Computed values

| compound | symmetry | case | observed | functional | remark | result |
|---|---|---|---|---|---|---|
| clean (110) surface of molybdenum in comparison with amorphous SiO$_{2}$ bearing 4.1 OH per square nanometer | - | initial uptake of tetrakis(dimethylamido)molybdenum after the inhibitor aniline (100 Pa; a layer with a one-molecule gap in each cell wherever it stays), precursor at 10 Pa | - | transition-state theory on optB88-vdW//r2SCAN+rVV10 (no better than guessing on published processes) | r2SCAN+rVV10 missed its lab check on sticking probabilities; first steps on ideal surfaces, not a film's selectivity; one patch of a glass that a learned potential made; the slab has a lower form; this approach missed its lab check on selectivity; uptake on Mo(110) may be too high; uptake on SiO2 may be too high | log10(R_Mo(110)/R_SiO$_{2}$) for uptake at 150 °C -0.3; log10(R_Mo(110)/R_SiO$_{2}$) for uptake at 250 °C -1.8; log10(R_Mo(110)/R_SiO$_{2}$) for uptake at 350 °C -3.0 |
| ordered In$_{0.125}$Al$_{0.875}$N | No. 8 | Co$_\text{i}$, an ordered alloy, with the pure elements as reservoirs | - | rev-vdW-DF2 with HSE06 band edges | a lower state may be missing; not checked against measurements | ΔH$_{f}$ (E$_{F}$ = E$_{VBM}$ + E$_{g}$/2) 4.61 eV; favored charge state for the Fermi level at the gap center 1 e |
| the gas-phase dissociative ionization e⁻ + HfCl2(OMe)2 → HfCl(OMe)2 + Cl⁺ + 2 e⁻ | - | - | - | PBE0-D3(BJ)//ωB97X-D3(BJ) | not checked against measurements | minimum energy thermochemically required for the reaction at 0 K 18.25 eV |
| a 4-atom W cluster on Ir(111) | - | lowest form found, unreacted with the surface | - | PBEsol | the same calculation in r2SCAN+rVV10 missed its lab check | per-atom dissociation energy of the supported cluster into isolated adatoms 0.31 eV; E$_{detach}$ (one atom to an isolated adatom) 0.33 eV; excess energy per atom relative to the bulk metal 1.42 eV; average energy per atom needed to remove all atoms of the cluster from the surface to vacuum as free atoms 7.72 eV; reaction energy for dissociation into adsorbed fragments of 2 and 2 atoms 1.74 eV |
| RhSi | No. 62 | silicon atoms randomly occupying rhodium lattice sites, 6.0 per 100 lattice sites, or 12% of the Rh sites | - | PBEsol | a cell changed shape, which a film might not allow | atomic RMSD from ideal lattice sites 0.17 angstrom; largest principal strain against the perfect crystal at equal volume (in any cell, uncertain by up to 2 points) 9.3 % |
| first intermediate of Si-N bond cleavage by H$_{3}$PO$_{4}$ in the silicon nitride cluster model Si(NH$_{2}$)$_{2}$F-NHSiH$_{3}$ in water | - | 2 further explicit waters, etchant at 1 mol/L, associative path; at this point: adduct | - | B3LYP-D4/C-PCM | - | interatomic distance r(Si-N) for the bond to the departing group 1.721 angstrom; length of the new Si-O bond 1.704 angstrom; angle between the newly bound group and the leaving group at the reaction center 118 degrees |
| aqueous hydrolysis of the silicon–nitrogen bond by H2O in silicon nitride modeled as the Si(NH$_{2}$)$_{2}$F-N(SiH$_{3}$)$_{2}$ cluster | - | 3 further explicit waters, in pure water, associative path | - | LC-ωPBE-D3(BJ)/SMD//B3LYP-D4 | this method missed its lab check; probably overstates the barrier, as another protonated group would leave first; ωB97M-V's Si-N barriers are far below those from measured etch rates | largest free energy barrier at 25 °C measured from the reactants or any preceding minimum 69.4 kJ/mol; log10 of the per-bond transition state theory rate in s⁻¹ at 25 °C in pure H2O 0.6 |
| TiC | No. 225 | (111) facet, 17.5 Å slab, with a stepped cut in a cell of 6.12 × 6.12 Å at 60° | work function 4.7 eV ((111) face) | r²SCAN | r2SCAN probably overstates the clean faces' magnetism | electron work function 4.95 eV |
| two-atom system of uncharged Ar and Xe in free space | - | lowest electronic state found, classical scattering by the repulsive part of the potential, by centre-of-mass energy | - | scalar-relativistic MP2 | the same calculation in r2SCAN missed its lab check on noble gases' repulsion below 80 eV | elastic momentum-transfer cross section Q$_{m}$ at 100 eV 5.26 Å²; elastic momentum-transfer cross section Q$_{m}$ at 300 eV 3.00 Å²; elastic momentum-transfer cross section Q$_{m}$ at 1000 eV 1.45 Å²; elastic momentum-transfer cross section Q$_{m}$ at 3000 eV 0.701 Å² |
| addition MoO$_{2}$Cl$_{2}$(g) + Si$_{2}$H$_{6}$(g) → MoO(SiH$_{3}$O)(SiH$_{3}$)Cl$_{2}$(g) | - | - | - | ωB97X-D3(BJ) | - | d(Si–Si) of the cleaved bond in the product 4.72 angstrom; Mayer BO of the ruptured Si-Si bond at the product geometry 0.00; distance between the newly bonded Mo and Si atoms in the product 2.56 angstrom; BO_Mayer(Mo–Si) of the new bond in the product 0.88; distance between the newly bonded Si and O atoms in the product 1.67 angstrom; BO_Mayer(Si–O) of the new bond in the product 0.97 |
| As dangling bond (backed by two Ga and one As) near the interface of Al2O3 on As-terminated GaAs(001) | - | 1.6 Å into the GaAs from interface 2, the lower As-terminated (001) face of GaAs against Al2O3, total charge 0, reaction: As-H → bare As + H in a nearby bond | - | HISS | one path at one site in one model; a route with other bond changes is lower; the bonds that change differ from those named; not checked against measurements | E$_{a}$,fwd 1.45 eV; reverse energy barrier 1.94 eV |
| amorphous phase of Ta$_{2}$O$_{5}$ | - | reaction Ta-O + H2 → Ta-H + H-O of one molecule with one Ta-O bond, at one 1.98 Å bond picked for a low transition state and for a low product, with the attacked Ta bonded to 5 O, and the leaving O to 2 Ta at an angle of 105° to the bond | - | r2SCAN on r2SCAN+rVV10 geometries | the same calculation in r2SCAN+rVV10 missed its lab check on reaction energies; a learned potential made the glass; other bonds change too; the search is unsure in glasses with a metal; reducing the cations instead may be far more favourable; the attacked bond doesn't fully break | reaction energy ΔE referenced to the isolated molecule and the bare glass, negative if favorable 0.29 eV |